* Pd₈SeS (P4̄, #81): r2SCAN meta-GGA density of states N(E) averaged over approximately E_F ± 0.2 eV 0.482 states/eV per atom